DFT results

Task: estimate the r²SCAN result for Cu<sub>5</sub>Pd<sub>3</sub>Sn<sub>3</sub> [#8] (remark: doubtful: the cell and its end members may not have kept one structure).
Answer: alloy formation enthalpy from the C2/m parent compounds Pd<sub>8</sub>Sn<sub>3</sub> and Cu<sub>8</sub>Sn<sub>3</sub> -60.43 meV atom⁻¹